First-principles data

When orthorhombic Sc2Te (#62) is calculated with r²SCAN+rVV10, the shear modulus μ is 44 GPa and the elastic modulus (E) is 110 GPa.
When the (010) surface of HfSiTe4 (Cmc21) is calculated with band alignment in G0W0 (on r²SCAN's bands), the E_vac − E_VBM at the G0W0 level is 5.18 eV, the electron affinity from one-shot GW is 4.34 eV, the VBO for holes coming from InP (G₀W₀, most stable face) is -0.81 eV, the G0W0 limiting barrier height from InP is -0.81 eV and the G₀W₀ CBO vs. InP at the lowest-energy facet is 0.20 eV.
When spinel LiCrGeO4 (#74) is calculated with r²SCAN+U+rVV10, the average volume per atom is 9.8 Å3/atom.
When the rhombohedral PdAl4Si(11-20) surface (#166) is calculated with r2SCAN meta-GGA, the work function Φ is 4.46 eV.
When orthorhombic ZrW15C16 (#42) is calculated with r2SCAN meta-GGA, the calculated density is 14.92 g/cc, the E_hull (compound itself excluded from the hull) is 85 meV/atom, the atomization energy per atom is 7.86 eV per atom and the DOS at the Fermi level is 0.25 per eV per atom.
We ran r2SCAN meta-GGA on monoclinic HfTa5C4 (#12) and found that its shear modulus μ is 136 GPa and its elastic modulus (E) is 348 GPa.
When monoclinic NiWO4 (nickel(II) tungstate) (#13) (double counting: following, kelvin: 600) is calculated with r²SCAN+DMFT at 600 K, the magnetic-ion contribution to the states at the poorer edge of the DMFT gap (0 if there is no gap or a wide band sets it) is 4 %.
When hexagonal TiTaSi (#189) is calculated with r2SCAN meta-GGA, the average volume per atom is 15.6 Å3/atom.
When the (112) surface of Ag4Al3 (Immm) is calculated with r2SCAN meta-GGA, the γ_surf is 0.90 J/m^2.
When tetragonal ordered AlSb0.5As0.5 (#122) is calculated with derived from a search for surface states (r²SCAN+rVV10) (remark: may differ on a face or cut of like energy), the bulk bandgap retention at the surface with a semilocal functional is 70 %.
We ran r2SCAN meta-GGA on triclinic Cu16Zn8Sn7RuSe24S8 (#1) and found that its incompressibility is 69 GPa.
We ran the study of a defect (r²SCAN+rVV10, against HSE06's band edges) on a vanadium-for-Sc substitution in orthorhombic Ba3ScBi3 (#64) and found that its defect formation energy at mid-gap under the most favorable growth conditions is 1.21 eV and its E_form (lowest-energy defect site, midgap EF, growth conditions favouring the defect) is 1.21 eV.
We ran HSE06 hybrid DFT on cubic Mo3Zn2N (#213) and found that its calculated band gap is 0.00 eV.
When tetragonal CaCu2O4 (#88) is calculated with r²SCAN+U, the shear modulus μ is 59 GPa and the elastic modulus (E) is 153 GPa.
When the (10-10) surface of Hf5Si3 (P63/mcm) is calculated with r2SCAN meta-GGA, the γ_surf is 2.34 J/m^2.
When orthorhombic YbNiSn (#62) is calculated with r²SCAN+rVV10, the shear modulus μ is 35 GPa and the elastic modulus (E) is 94 GPa.
We ran r2SCAN meta-GGA on orthorhombic ThCo2Ni3 (#65) and found that its largest local moment is 1.69 μ_B, its magnetisation μ0M is 0.48 T, its absolute DOS spin polarization at EF is 59 % and its lowest energy among non-FM spin configurations, referenced to FM is 17 meV per magnetic atom.
When double perovskite Ba2MnMoO6 is calculated with r²SCAN+U, the heat of formation is -2.66 eV per atom.
When monoclinic Sr7Mg16NiP16 (#8) is calculated with r²SCANh, the heat of formation is -1.06 eV per atom.
We ran r2SCAN meta-GGA on orthorhombic Ta2Fe7 (#69) and found that its shear modulus μ is 65 GPa and its elastic modulus (E) is 173 GPa.
When orthorhombic CoMoSeO6 (#18) is calculated with r²SCAN+U+rVV10, the heat of formation is -1.40 eV per atom.
We ran r2SCAN meta-GGA on hexagonal Zr6AlAs2 (#189) and found that its equilibrium crystal shape (ECS) elongation is 1.01, its flatness of the crystal's equilibrium form is 1, its percentage of total facet area from the dominant form in the equilibrium morphology is 42 %, its area-averaged γ of the equilibrium crystal shape (ECS) is 1.76 J/m^2, its formation energy of a 5 nm nanoparticle is -0.548 eV per atom and its equilibrium morphology sphericity is 0.97.
We ran r²SCAN+rVV10 on Ca2Ir2Ga (C2/c) and found that its incompressibility is 96 GPa.
We ran DFT (PBEsol) on hexagonal Nb3Te4 (#176) and found that its calculated density is 7.41 g/cc, its E_hull (compound itself excluded from the hull) is -37 meV/atom and its DOS at the Fermi level is 0.52 per eV per atom.